{"formula": "ScH₂F", "sg": "P4/mmm", "xc": "PW91", "formation energy [eV/atom]": -1.57}
{"formula": "CuInO₂", "sg": "P3m1", "xc": "PW91", "remark": "doubtful: it includes the strain energy of another functional's geometry", "formation energy [eV/atom]": -0.96}
{"formula": "LuCu₂InO₄", "sg": "P3̄m1", "xc": "r²SCAN+D3(BJ)", "formation energy [eV/atom]": -1.95}
{"formula": "TiNiSi₂", "sg": "P4/mmm", "xc": "PBEsol", "formation energy [eV/atom]": -0.60}
{"formula": "CoCu₅", "sg": "P3̄m1", "xc": "MACE-MPA-0 (machine-learned potential)", "formation energy [eV/atom]": 0.05}
{"formula": "perovskite KMgF3", "sg": "Pm-3m", "xc": "PBEsol", "formation energy [eV/atom]": -3.29}
{"formula": "Mn₃Rh₂O₈", "sg": "Cmce", "xc": "PBE+U", "formation energy [eV/atom]": -1.56}
{"formula": "ordered HgSe₀.₄Te₀.₆", "sg": "R3m", "xc": "PBE", "formation energy [eV/atom]": -0.15}
{"formula": "SnPtS₄", "sg": "P3m1", "xc": "LDA", "remark": "doubtful: it includes the strain energy of another functional's geometry", "formation energy [eV/atom]": -0.51}
{"formula": "Ru₂FeV", "sg": "Fm3̄m", "xc": "PBEsol", "formation energy [eV/atom]": -0.06}
{"formula": "CdCl2-type NiCl₂", "xc": "MACE-MPA-0 (machine-learned potential)", "remark": "doubtful: it includes the strain energy of another functional's geometry", "formation energy [eV/atom]": -0.69, "measured": "formation enthalpy -305 kJ/mol (trigonal, 298 K)"}
{"formula": "CaPbZr₂O₆", "sg": "P4mm", "xc": "LAK", "remark": "doubtful: it includes the strain energy of another functional's geometry", "formation energy [eV/atom]": -3.17}
{"formula": "Ba2Zr7O16", "sg": "R-3", "xc": "PBE", "remark": "doubtful: it includes the strain energy of another functional's geometry", "formation energy [eV/atom]": -3.33}
{"formula": "Au₂GeS₃", "sg": "Cc", "xc": "PBEsol", "formation energy [eV/atom]": -0.07}
{"formula": "KSnSb", "sg": "P6₃mc", "xc": "WC", "formation energy [eV/atom]": -0.33}
{"formula": "HgZnTe2", "sg": "P63mc", "xc": "MACE-MPA-0 (machine-learned potential)", "formation energy [eV/atom]": -0.32}
{"formula": "Cs₂PbSnCl₆", "sg": "P4/mmm", "xc": "PET-MAD-S 1.6 (machine-learned potential)", "formation energy [eV/atom]": -1.72}
{"formula": "Cs2CuScCl6", "sg": "P-3m1", "xc": "PBEsol", "formation energy [eV/atom]": -1.86}
{"formula": "C15 TaCo2", "sg": "Fd-3m", "xc": "PBE", "formation energy [eV/atom]": -0.22}
{"formula": "LuFePt", "sg": "Imma", "xc": "PET-OMat-S (machine-learned potential)", "formation energy [eV/atom]": -0.74}
{"formula": "Cu₃PSb", "sg": "P6̄m2", "xc": "rev-vdW-DF2", "remark": "doubtful: it includes the strain energy of another functional's geometry", "formation energy [eV/atom]": 0.21}
{"formula": "Rb₄HCl₃", "sg": "I4/mmm", "xc": "MS2", "remark": "doubtful: it includes the strain energy of another functional's geometry", "formation energy [eV/atom]": -1.60}
{"formula": "RbKTe3", "sg": "Cmc21", "xc": "LDA", "remark": "doubtful: it includes the strain energy of another functional's geometry", "formation energy [eV/atom]": -0.69}
{"formula": "anatase HfO2", "sg": "I41/amd", "xc": "MACE-MPA-0 (machine-learned potential)", "formation energy [eV/atom]": -3.73, "measured": "HfO2 (phase not stated): formation enthalpy -271.5 kcal/mol (298 K)"}